Calculated properties

Calculations on triclinic GdO12Sc3Y2 (P1, triclinic) with DFT (r2SCAN) yield a formation energy of -3.14 eV/atom.
Calculations on monoclinic O48Ti19Zn10 (C2, monoclinic) with hybrid DFT (HSE06) yield a formation energy of -2.73 eV/atom.